| Crystal | Space group | Functional | Ca-3d N(E<sub>F</sub>) per eV per Ca atom | Ni-3d N(E<sub>F</sub>) per eV per Ni atom | Pt-5d N(E<sub>F</sub>) per eV per Pt atom |
|---|---|---|---|---|---|
| Ca-Ni-Pt compound CaNiPt<sub>2</sub> | #166 | r2SCAN | 0.12 | 0.88 | 0.48 |